First-principles data

| Compound | System | Theory | Remark | Result |
|---|---|---|---|---|
| H₂PO₄⁻-mediated Hf–O bond scission in the HfO₂ model cluster Hf(OH)₃-OHf(OH)₃ in water | plus 3 explicit H2O, etchant conc. 1 M, route beginning with attachment of the incoming group to the metal | ωB97M-V/SMD//B3LYP-D4 | this method missed its lab check; includes the metal's uptake of water; the metal may hold too few waters; forms with a further bridge, which can be much lower, were left out | ΔGRC relative to isolated reactants (T = 25 °C) -57.6 kJ mol⁻¹; free energy of intermediate 1 (bond not yet cleaved, new ligand other than water bound to the metal) at 25 °C with respect to the separated reactants -79.8 kJ mol⁻¹; G_rel of intermediate 2 after coordination of a new non-water ligand to the metal and before bond cleavage (25 °C, reference: separated reactants) -129.3 kJ mol⁻¹; ΔG(separated reactants → TS3) at 25 °C with 2 H transfers in TS3 -75.3 kJ mol⁻¹; third-intermediate free energy relative to infinitely separated reactants (non-water ligand added to the metal, bond still intact, T = 25 °C) -115.1 kJ mol⁻¹; Gibbs free energy of the fourth transition state (Hf-O bond cleavage) relative to the separated reactants at 25 °C -56.2 kJ mol⁻¹ |
| the aqueous cleavage of the Si-H bond of Si(OH)3-H by HF | 3 further explicit waters, etchant at 1 mol/L, associative path | r2SCAN-D4/SMD//B3LYP-D4 | this method missed its lab check | ΔGRC relative to isolated reactants (T = 25 °C) 9.3 kJ mol⁻¹; Gibbs free energy of the first transition state (Si-F bond formation and 2 H transfers) relative to the separated reactants at 25 °C 40.8 kJ mol⁻¹; ΔG of the adduct intermediate with respect to the separate reactants at 25 °C 40.0 kJ mol⁻¹; free energy of the second transition state (Si–H bond breaking and hydrogen transfer) with respect to the isolated reactants at 25 °C 50.8 kJ mol⁻¹; relative Gibbs energy of the post-reaction complex (25 °C, separated reactants as zero) -96.7 kJ mol⁻¹ |